1. AlMe3 adsorbed on α-cristobalite SiO2(101) with 4.9 NH2 per nm², non-dissociative adsorption, θ = 0.61 nm⁻²: r2SCAN+rVV10 (remark: not checked against measurements; the surface is metastable, as it has a lower form) adsorption energy with respect to half a free trimethylaluminum dimer -0.97 eV
2. AlCl3 adsorbed on amorphous Si3N4 with 4.3 F and 4.3 NH per nm², coverage 0.86 per nm², intact: RPBE-D3//r2SCAN+rVV10 (remark: not checked against measurements; one small patch, and a learned potential made the glass; the surface is metastable, as it has a lower form) adsorption energy E_ads, with ½ E(Al2Cl6) as the adsorbate reference -0.99 eV
3. AlMe3 adsorbed on GaN(0001), with three Cl for every four top Ga atoms, non-dissociative adsorption, θ = 0.95 nm⁻²: ωB97M-V//r2SCAN+rVV10 (remark: not checked against measurements; the slab has an unscreened polarization field; at best metastable, as a reacted form is lower in r2SCAN+rVV10; a bond of the surface opens) adsorption energy with respect to half a free trimethylaluminum dimer -0.57 eV
4. AlCl3 adsorbed at the bare (001) face of monoclinic HfO2, non-dissociative adsorption, θ = 0.95 nm⁻²: rev-vdW-DF2//r2SCAN+rVV10 (remark: not checked against measurements; the surface is metastable, as it has a lower form; at best metastable, as a reacted form is lower in r2SCAN+rVV10) adsorption energy E_ads, with ½ E(Al2Cl6) as the adsorbate reference -2.44 eV
5. one Ar atom on free-standing monolayer 1H-MoS2 with one Mo vacancy: RPBE-D3(0) on r2SCAN+rVV10 geometries (remark: r2SCAN+rVV10 missed its lab check on the few such cases measured) E(physisorbed system) − E(clean surface) − E(free adsorbate) -0.084 eV
6. H-covered AlN(0001)-2×2 with N adatoms, reaction GaCl(g) → GaCl* (adsorption of a growth species), 1.00 nm² cell: HSE06-D3(BJ)//r2SCAN+rVV10 (remark: not checked against measurements; a bond of the slab itself opens) energy of adsorption (negative when energetically favourable) -1.41 eV
7. Si* on Rh(100), 1.7 Si atoms per nm², energetically preferred site: BEEF-vdW on rescaled rev-vdW-DF2 geometries (remark: the same calculation in rev-vdW-DF2 missed its lab check on pure metals) adsorption energy (Si taken from solid Si, negative if exothermic) -1.80 eV
8. AlMe2Cl adsorbed on diamond(111), with one H on each top C atom, coverage 1.14 per nm², intact: HSE06-D3//r2SCAN+rVV10 (remark: not checked against measurements) binding energy relative to ½ (Me2AlCl)2 in the gas phase (negative = more stable than the free molecule) 0.20 eV
9. AlCl3/Si(100)-(2×1) with NH2 and H on opposite ends of each dimer and every NH2 on the same side of the row, non-dissociative adsorption, θ = 0.85 nm⁻²: ωB97M-V//r2SCAN+rVV10 (remark: not checked against measurements) adsorption energy E_ads, with ½ E(Al2Cl6) as the adsorbate reference -1.47 eV
10. AlCl3 adsorbate on hydroxylated α-phase Al2O3(1-102) with surface densities of 4.1 nm⁻² terminal OH and 4.1 nm⁻² bridging OH, non-dissociative adsorption, θ = 0.82 nm⁻²: HSE06-D3//r2SCAN+rVV10 (remark: not checked against measurements; partly dissociated, with a bond stretched by over 18%; a bond of the surface opens) adsorption energy E_ads, with ½ E(Al2Cl6) as the adsorbate reference -2.94 eV
11. atomic Cl on the Si-terminated C54-TiSi2(111) surface, axes a < b < c, 1.5 Cl atoms/nm², most stable site: RPBE on rescaled rev-vdW-DF2 geometries (remark: the same calculation in rev-vdW-DF2 missed its lab check on pure metals; the clean surface is partly reconstructed) adsorption energy (Cl taken from gaseous HCl minus ½ H2, negative if exothermic) -0.62 eV
12. one Ar atom on free-standing monolayer 1H-WS2 with two S vacancies, one in each face and as close as they can be: HSE06-D3(BJ) on r2SCAN+rVV10 geometries (remark: r2SCAN+rVV10 missed its lab check on the few such cases measured) E(physisorbed system) − E(clean surface) − E(free adsorbate) -0.186 eV
13. CO2/porous h-BN (one molecule, free-standing monolayer, one six-atom ring removed, one H on each of the 6 pore-edge atoms): RPBE-D3(0) on r2SCAN+rVV10 geometries (remark: r2SCAN+rVV10 missed its lab check on the few such cases measured; the molecule can also react with the sheet) E(physisorbed system) − E(clean surface) − E(free adsorbate) -0.181 eV
14. Cl* on Cu(110), 1.8 Cl atoms per nm², energetically preferred site: BEEF-vdW on rescaled rev-vdW-DF2 geometries (remark: the same calculation in rev-vdW-DF2 missed its lab check on pure metals) adsorption energy (Cl taken from gaseous HCl minus ½ H2, negative if exothermic) -1.23 eV
15. AlMe2Cl adsorbed on TiN(111), with a full layer of NH in the places of the next N, coverage 1.08 per nm², intact: vdW-DF2 (remark: not checked against measurements; an idealized termination; a bond of the surface opens) binding energy relative to ½ (Me2AlCl)2 in the gas phase (negative = more stable than the free molecule) -0.41 eV
16. adsorbate-free InP(001) in the 2×4 mixed-dimer structure, reaction P2(g) → P2* (adsorption of a growth species), 2.77 nm² surface cell: r2SCAN+rVV10 (remark: not checked against measurements; a bond of the slab itself opens) energy of adsorption (negative when energetically favourable) -2.52 eV
17. atomic Cl on the Si-terminated tetragonal WSi2(112) surface, 1.2 Cl atoms/nm², most stable site: rev-vdW-DF2 (remark: this method missed its lab check on pure metals) adsorption energy (Cl taken from gaseous HCl minus ½ H2, negative if exothermic) -1.58 eV
18. atomic C on the Si-terminated NiSi2(111) surface, 2.0 C atoms/nm², most stable site: BEEF-vdW on rescaled rev-vdW-DF2 geometries (remark: the same calculation in rev-vdW-DF2 missed its lab check on pure metals) E_ads = E(slab + C) − E(slab) − [E(CH4, gas) − 2 E(H2, gas)] 3.33 eV
19. AlMe3 adsorbed on hydroxylated anatase TiO2(001), with 4.7 terminal OH per nm², non-dissociative adsorption, θ = 0.78 nm⁻²: HSE06-D3//r2SCAN+rVV10 (remark: not checked against measurements; the real surface's reconstruction is left out; at best metastable, as a reacted form is lower in r2SCAN+rVV10) adsorption energy with respect to half a free trimethylaluminum dimer -0.94 eV
20. one H2O molecule on free-standing pristine monolayer 1H-MoS2: HSE06-D3(BJ) on r2SCAN+rVV10 geometries (remark: r2SCAN+rVV10 missed its lab check on the few such cases measured) E(physisorbed system) − E(clean surface) − E(free adsorbate) -0.170 eV
21. clean Si(001)-2×1, with its top layer of Ge, reaction InCH3(g) → InCH3* (adsorption of a growth species), 2.36 nm² supercell: rev-vdW-DF2//r2SCAN+rVV10 (remark: not checked against measurements) adsorption energy (negative if bound) -1.82 eV
22. atomic H on the stepped Mo(321) surface, 1.8 H atoms per nm², energetically preferred site: BEEF-vdW on rescaled rev-vdW-DF2 geometries (remark: the same calculation in rev-vdW-DF2 missed its lab check on pure metals) ΔE_ads for ½ H2(g) + * → H* (negative if exothermic) -0.65 eV
23. AlCl3 on clean CoSi2(111) with a Si-Co-Si trilayer termination, non-dissociative adsorption, θ = 0.91 nm⁻²: r2SCAN+rVV10 (remark: not checked against measurements) adsorption energy E_ads, with ½ E(Al2Cl6) as the adsorbate reference -1.10 eV
24. AlMe3 adsorbed on Ge(100)-(2×1), with one SH and one H on each dimer, and every SH on the same side of the row, non-dissociative adsorption, θ = 0.78 nm⁻²: RPBE-D3//r2SCAN+rVV10 (remark: not checked against measurements; at best metastable, as a reacted form is lower in r2SCAN+rVV10) adsorption energy with respect to half a free trimethylaluminum dimer -0.31 eV